Simulation summary

calcium lead phosphide CaPb2P2 (space group P6_3/mmc) by r2SCAN+rVV10 → monolayer IP 4.10 eV, electron affinity (EA) of a single layer 2.71 eV, layer thickness between outermost atomic planes 6.47 Å, lattice strain on going from bulk to free-standing monolayer -0.3 %, basal spacing of the crystal 10.48 Å, shortest interlayer contact distance d_min 4.04 Å
Pd3PtSe8 (space group R-3m) by r2SCAN+rVV10 → monolayer IP 5.76 eV, electron affinity (EA) of a single layer 4.91 eV, layer thickness between outermost atomic planes 2.67 Å, lattice strain on going from bulk to free-standing monolayer -0.4 %, basal spacing of the crystal 5.65 Å, shortest interlayer contact distance d_min 3.66 Å
AuSbTe (space group P2_1/c) by r2SCAN+rVV10 → monolayer IP 4.66 eV, electron affinity (EA) of a single layer 3.80 eV, layer thickness between outermost atomic planes 2.46 Å, basal spacing of the crystal 4.26 Å, shortest interlayer contact distance d_min 3.40 Å
LiTl(IO3)4 (space group P-1) by r2SCAN+rVV10 → monolayer IP 7.24 eV, electron affinity (EA) of a single layer 4.28 eV, layer thickness between outermost atomic planes 7.01 Å, basal spacing of the crystal 8.59 Å, shortest interlayer contact distance d_min 2.63 Å
indium gallium tin sulfide InGaSn2S5 (space group Cmc2_1) by r2SCAN+rVV10 → monolayer IP 6.05 eV, electron affinity (EA) of a single layer 4.14 eV, layer thickness between outermost atomic planes 12.06 Å, basal spacing of the crystal 8.64 Å, shortest interlayer contact distance d_min 3.17 Å
YAt3 (space group C2/m) by r2SCAN+rVV10 → monolayer IP 6.17 eV, electron affinity (EA) of a single layer 3.33 eV, layer thickness between outermost atomic planes 3.65 Å, lattice strain on going from bulk to free-standing monolayer 0.3 %, basal spacing of the crystal 7.19 Å, shortest interlayer contact distance d_min 4.35 Å
bismuth fluoride BiF4 (space group I4/mmm) by r2SCAN+rVV10 → monolayer IP 9.18 eV, electron affinity (EA) of a single layer 7.73 eV, layer thickness between outermost atomic planes 2.41 Å, lattice strain on going from bulk to free-standing monolayer 0.0 %, basal spacing of the crystal 5.27 Å, shortest interlayer contact distance d_min 2.87 Å
SrMgAsI (space group R-3m) by r2SCAN+rVV10 → monolayer IP 6.10 eV, electron affinity (EA) of a single layer 3.93 eV, layer thickness between outermost atomic planes 11.24 Å, lattice strain on going from bulk to free-standing monolayer 0.0 %, basal spacing of the crystal 14.67 Å, shortest interlayer contact distance d_min 4.30 Å
Sn2PoSe6 (space group C2/m) by r2SCAN+rVV10 → monolayer IP 6.20 eV, electron affinity (EA) of a single layer 5.06 eV, layer thickness between outermost atomic planes 3.33 Å, basal spacing of the crystal 6.29 Å, shortest interlayer contact distance d_min 3.61 Å
CaRe3(OH)3S4·3H2O (space group P-3) by r2SCAN+rVV10 → monolayer IP 4.77 eV, electron affinity (EA) of a single layer 1.86 eV, layer thickness between outermost atomic planes 9.26 Å, lattice strain on going from bulk to free-standing monolayer 2.8 %, basal spacing of the crystal 9.29 Å, shortest interlayer contact distance d_min 1.72 Å
indium hafnium fluoride InHfF5 (space group Immm) by r2SCAN+rVV10 → monolayer IP 8.08 eV, electron affinity (EA) of a single layer 3.43 eV, layer thickness between outermost atomic planes 2.64 Å, basal spacing of the crystal 4.29 Å, shortest interlayer contact distance d_min 2.67 Å
AuS2Br (space group C222_1) by r2SCAN+rVV10 → monolayer IP 6.26 eV, electron affinity (EA) of a single layer 4.96 eV, layer thickness between outermost atomic planes 3.08 Å, basal spacing of the crystal 5.87 Å, shortest interlayer contact distance d_min 3.64 Å
LuHI2 (space group P6_3/mmc) by r2SCAN+rVV10 → monolayer IP 6.14 eV, electron affinity (EA) of a single layer 2.36 eV, layer thickness between outermost atomic planes 4.16 Å, lattice strain on going from bulk to free-standing monolayer 0.0 %, basal spacing of the crystal 7.69 Å, shortest interlayer contact distance d_min 4.19 Å
LiSb2F7 (space group Pnma) by r2SCAN+rVV10 → monolayer IP 8.44 eV, electron affinity (EA) of a single layer 3.92 eV, layer thickness between outermost atomic planes 7.26 Å, basal spacing of the crystal 7.18 Å, shortest interlayer contact distance d_min 2.67 Å
InIBr4 (space group C2/c) by r2SCAN+rVV10 → monolayer IP 6.82 eV, electron affinity (EA) of a single layer 4.50 eV, layer thickness between outermost atomic planes 5.88 Å, basal spacing of the crystal 8.84 Å, shortest interlayer contact distance d_min 3.59 Å
indium monotelluride (space group C2/m) by r2SCAN+rVV10 → monolayer IP 5.25 eV, electron affinity (EA) of a single layer 3.71 eV, layer thickness between outermost atomic planes 3.75 Å, basal spacing of the crystal 4.79 Å, shortest interlayer contact distance d_min 3.62 Å
HfSeS (space group P2_1/m) by r2SCAN+rVV10 → monolayer IP 6.17 eV, electron affinity (EA) of a single layer 5.01 eV, layer thickness between outermost atomic planes 3.18 Å, lattice strain on going from bulk to free-standing monolayer 0.0 %, basal spacing of the crystal 6.10 Å, shortest interlayer contact distance d_min 3.66 Å
bismuth diselenide (space group C2/m) by r2SCAN+rVV10 → monolayer IP 5.62 eV, electron affinity (EA) of a single layer 4.16 eV, layer thickness between outermost atomic planes 3.35 Å, basal spacing of the crystal 4.79 Å, shortest interlayer contact distance d_min 3.41 Å
BiInSeS2 (space group P21/m) by r2SCAN+rVV10 → monolayer IP 5.89 eV, electron affinity (EA) of a single layer 4.19 eV, layer thickness between outermost atomic planes 5.90 Å, basal spacing of the crystal 6.36 Å, shortest interlayer contact distance d_min 3.15 Å
cadmium tin bromide CdSnBr4 (space group C2/m) by r2SCAN+rVV10 → monolayer IP 6.41 eV, electron affinity (EA) of a single layer 3.54 eV, layer thickness between outermost atomic planes 3.31 Å, basal spacing of the crystal 6.29 Å, shortest interlayer contact distance d_min 3.79 Å
zinc titanium tin oxide ZnTi2Sn2O7 (space group C2/c) by r2SCAN+rVV10 → monolayer IP 6.44 eV, electron affinity (EA) of a single layer 2.48 eV, layer thickness between outermost atomic planes 5.12 Å, basal spacing of the crystal 5.05 Å, shortest interlayer contact distance d_min 3.00 Å
PtTeSe4 (space group C2/m) by r2SCAN+rVV10 → monolayer IP 5.23 eV, electron affinity (EA) of a single layer 4.55 eV, layer thickness between outermost atomic planes 3.18 Å, basal spacing of the crystal 5.96 Å, shortest interlayer contact distance d_min 3.45 Å
lithium protactinium bromide LiPaBr4 (space group C2/m) by r2SCAN+rVV10 → monolayer IP 4.38 eV, electron affinity (EA) of a single layer 3.80 eV, monolayer total magnetic moment 2 μB per formula unit, layer thickness between outermost atomic planes 3.56 Å, basal spacing of the crystal 6.51 Å, shortest interlayer contact distance d_min 3.77 Å
nickel platinum sulfide NiPtS4 (space group P2/m) by r2SCAN+rVV10 → monolayer IP 6.42 eV, electron affinity (EA) of a single layer 5.56 eV, layer thickness between outermost atomic planes 2.48 Å, basal spacing of the crystal 5.49 Å, shortest interlayer contact distance d_min 3.56 Å